crystal & space group & system & functional & remark & result \\
\hline
Hf2TiSe2Te4 & - & neutral antisite titanium on the tellurium sublattice (next to 3 Hf) in a sheet, supercell of 27 atoms & PBEsol & doubtful & work function φ 4.4 eV \\
monoclinic In6Al3GaP10 & C2, no. 5 & - & PBEsol & doubtful: it relaxed to a cell whose proportions differ from the given one's by over 8% & calculated band gap 1.2 eV \\
tetragonal Au8Sn(1 1 0) surface & I4/mmm, no. 139 & slab thickness = 12.5 Å & TASK & - & work function φ 4.6 eV \\
cubic TiMnPtAl & F-43m, no. 216 & cobalt-for-platinum substitution, substituted fraction x = 1/8 & DD-r2SCANH & - & calculated largest energy gap near the Fermi level 0.238 eV; calculated gap between the highest occupied and lowest unoccupied levels 0.238 eV; net spin magnetisation per cell 5 μ_B; largest atomic spin magnetic moment 4.145 μ_B \\
trigonal Ba2CaRuFe2O9 & P-3m1, no. 164 & - & HSEsol & - & calculated band gap 0.0 eV \\
tetragonal Ca2Ag5Zn2 & P4/mmm, no. 123 & neutral antisite zinc on the calcium sublattice (12-fold site), supercell of 36 atoms & N12 & - & DOS near EF (about ±0.4 eV) 0.385 states/eV per atom \\
orthorhombic CaPbCu2As2F2 & Imma, no. 74 & - & r2SCAN & - & mass density 6.673 g/cc; mean distance to the closest neighbouring atom 2.400 Å; lattice parameter a 5.518 Å; b 5.587 Å; c 18.15 Å; mean Ca–neighbor distance (4 nearest neighbors) 2.270 Å \\
orthorhombic Au3AgSn2(0 1 0) surface & Cmcm, no. 63 & slab thickness = 7.6 Å & HSE06 & - & DOS near EF (about ±0.2 eV) 0.320 states/eV per atom \\
monoclinic SrTcO3(1 0 0) surface & C2/m, no. 12 & slab thickness = 12.2 Å & r2SCAN & - & electron affinity 2.9 eV \\
tetragonal TaW2Mo5 & I4/mmm, no. 139 & neutral antisite molybdenum on the tungsten sublattice, supercell of 32 atoms & SCAN+rVV10 & - & DOS near EF (about ±0.4 eV) 0.455 states/eV per atom \\
HfPd5Al & P4/mmm & neutral Al-on-Pd antisite (11-fold site), 56-atom cell, from the pure elements & optB88-vdW & doubtful: it includes the strain energy of another functional's geometry & energy of formation 0.3 eV \\
hexagonal CaPtGa(11-20) surface & P-6m2, no. 187 & slab thickness = 6.4 Å & r2SCAN & - & γ_surf 1.1 J/m² \\
tetragonal TaRh4Al5 & P4/mmm, no. 123 & germanium-for-aluminum substitution (site 1 of 3), substituted fraction x = 1/20 & PBEsol & - & DOS near EF (about ±0.4 eV) 0.372 states/eV per atom \\
tetragonal Sr2AgCu3P4 & P-4m2, no. 115 & - & r2SCAN+SOC & - & DOS near EF (about ±0.4 eV) 0.339 states/eV per atom \\
SiN & Pnnm & - & SCAN & - & median optical transition energy 8.399 eV \\
monoclinic AgIBr2(1 0 0) surface & C2/m, no. 12 & slab thickness = 14.7 Å & PBEsol & - & electron affinity 5.2 eV \\
cubic Ti6Ir7Al16 & Fm-3m, no. 225 & - & mBEEF & doubtful: it includes the strain energy of another functional's geometry & formation energy per atom -0.9 eV/atom \\
HgAsP & - & slab cut parallel to the (11-20) plane, about 9 Å thick, orientation given in the ordered crystal's axes, with antimony in place of the outermost phosphorus & r2SCAN & - & ionization potential (IP) 4.7 eV \\
rhombohedral BaB2PbO6 & R-3, no. 148 & fluorine-for-oxygen substitution, substituted fraction x = 1/24 & r2SCAN & - & net spin magnetisation per cell 1 μ_B; largest atomic spin magnetic moment 0.167 μ_B \\
rhombohedral HfTaCN(11-20) surface & R-3m, no. 166 & slab thickness = 7.9 Å & PBEsol & - & γ_surf 3.3 J/m² \\
trigonal La3P2S & P-3m1, no. 164 & neutral phosphorus vacancy defect, supercell of 54 atoms & r2SCAN+D4+SOC & - & DOS near EF (about ±0.4 eV) 0.373 states/eV per atom \\
tetragonal La5RuSe4 & I4/m, no. 87 & - & PET-OMAD-S (machine-learned potential) & - & G_Hill 21.68 GPa; isotropic Young's modulus in the Voigt–Reuss–Hill (VRH) scheme 58.59 GPa; elastic constant C11 127.1 GPa; elastic constant C12 46.88 GPa; elastic constant C13 26.38 GPa; elastic constant C33 137.0 GPa \\
B2 RhAl & Pm-3m, no. 221 & rhenium-for-rhodium substitution, substituted fraction x = 1/16 & r2SCAN+SOC & - & DOS near EF (about ±0.4 eV) 0.207 states/eV per atom \\
trigonal Rb2TcF6 & P-3m1, no. 164 & neutral lithium interstitial defect, pure-element reservoirs, 27-atom supercell & PET-OMAD-S (machine-learned potential) & - & energy of formation -2.0 eV \\
orthorhombic Ti5VSn2O2 & Amm2, no. 38 & - & PET-OMat-S (machine-learned potential) & doubtful: it relaxed to a cell whose proportions differ from the given one's by over 8% & elastic-constant Debye temperature TD 396.8 K \\
monoclinic HfV2O6 & C2/m, no. 12 & iron-for-vanadium substitution, substituted fraction x = 1/6 & EV93 & - & net spin magnetisation per cell 5.011 μ_B; largest atomic spin magnetic moment 1.257 μ_B \\
rhombohedral CrS2 & R3m, no. 160 & - & r2SCAN+D3(BJ) & - & lattice parameter a 3.030 Å; c 18.16 Å; mass density 4.005 g/cc; mean distance to the closest neighbouring atom 2.275 Å; average interlayer spacing 6.053 Å \\
tetragonal Ca2YZn3 & P4/mmm, no. 123 & - & PBEsol & - & DOS near EF (about ±0.2 eV) 0.726 states/eV per atom; G_Hill 26.29 GPa; isotropic Young's modulus in the Voigt–Reuss–Hill (VRH) scheme 65.93 GPa; elastic constant C11 64.72 GPa; elastic constant C12 36.99 GPa; elastic constant C13 32.85 GPa \\
δ-WN & P-6m2 & - & vdW-DF2 & - & DOS near EF (about ±0.4 eV) 0.549 states/eV per atom \\
tetragonal Ba2PbPdO4 & I4/mmm, no. 139 & - & MACE-MPA-0 (machine-learned potential) & - & G_Hill 32.73 GPa; isotropic Young's modulus in the Voigt–Reuss–Hill (VRH) scheme 85.94 GPa; elastic constant C11 172.0 GPa; elastic constant C12 81.55 GPa; elastic constant C13 38.99 GPa; elastic constant C33 86.21 GPa \\
orthorhombic HfZrN2(0 1 0) surface & Pmmn, no. 59 & slab thickness = 4.5 Å & PBEsol & - & work function φ 2.8 eV \\
V6CrGe & Pm-3 & neutral Ge-on-Cr antisite, 32-atom cell & r2SCAN & - & DOS near EF (about ±0.4 eV) 0.919 states/eV per atom \\